Calculated properties

With r2SCAN meta-GGA, we obtain for Li₃SbSe₄ (space group #121) (using the Li₃SbS₄ cell parameters) a minimum optical phonon frequency ω_min at the Γ point (imaginary modes negative) of 41.84 cm⁻¹, a direction-averaged optical dielectric constant of 5.614 and a static refractive index n(0) averaged over directions of 2.369.

Calculations on In4AlPSb4 (space group I-4m2) with PET-OMAD-S (machine-learned potential) yield a minimum optical phonon frequency ω_min at the Γ point (imaginary modes negative) of 36.43 cm⁻¹, a mean phonon thermal conductivity κph at a temperature of 300 K of 8.250 W/m·K, a basal-plane (⊥ c) lattice thermal conductivity at room temperature of 9.505 W/m·K and an average κL at room temperature (isotopically pure) of 8.285 W/m·K.

With EAM (force field), we obtain for Ni₂Cu₃ (space group #12) (using the Mo₃Ni₂ cell parameters) a minimum optical phonon frequency ω_min at the Γ point (imaginary modes negative) of 53.92 cm⁻¹.

Calculations on PtBiTe (space group Pmn21) (+0.8% uniaxial strain along [001]) with PET-OMAD-S (machine-learned potential) yield a minimum optical phonon frequency ω_min at the Γ point (imaginary modes negative) of 45.63 cm⁻¹.

Calculations on ordered Mg₀.₇₅Cd₀.₂₅Te₀.₂₅S₀.₇₅ (space group #160) with DFT (PBEsol) yield a minimum optical phonon frequency ω_min at the Γ point (imaginary modes negative) of 59.92 cm⁻¹, a direction-averaged optical dielectric constant of 5.114, a static refractive index n(0) averaged over directions of 2.261 and a double refraction (ne − no) of 0.028.

Calculations on HgCd3O4 (space group Pmmm) (+3% uniaxial strain along [010]) with BEEF-vdW yield a minimum optical phonon frequency ω_min at the Γ point (imaginary modes negative) of 70.62 cm⁻¹.

Calculations on Al₂Pt₂AgLa (space group #66) with r2SCAN meta-GGA yield a minimum optical phonon frequency ω_min at the Γ point (imaginary modes negative) of 21.17 cm⁻¹.

With HSE06 hybrid DFT, we obtain for AgTiB (space group #63) a minimum optical phonon frequency ω_min at the Γ point (imaginary modes negative) of 140.0 cm⁻¹.

With DFT (PBEsol), we obtain for Ga₂Zr₃Sc (space group #115) a minimum optical phonon frequency ω_min at the Γ point (imaginary modes negative) of 74.64 cm⁻¹, a phonon-limited in-plane resistivity ρab at room temperature of 53.36 μΩ·cm, a ρph(300 K) along c of 85.20 μΩ·cm, an electron-phonon mass enhancement parameter λ of 0.568 and an electronic mean free path at room temperature of 3.085 nm.

With MACE-MPA-0 (machine-learned potential), we obtain for Ti4V4C3N (space group I4mm) a minimum optical phonon frequency ω_min at the Γ point (imaginary modes negative) of 170.3 cm⁻¹.

With DFT (PBEsol), we obtain for NaBrF₂ (space group #194) (under 16 GPa) a minimum optical phonon frequency ω_min at the Γ point (imaginary modes negative) of -104.7 cm⁻¹.

Calculations on LuSe₂ (space group #12) with r2SCAN meta-GGA yield a minimum optical phonon frequency ω_min at the Γ point (imaginary modes negative) of 55.48 cm⁻¹, a direction-averaged optical dielectric constant of 7.817 and a static refractive index n(0) averaged over directions of 2.796.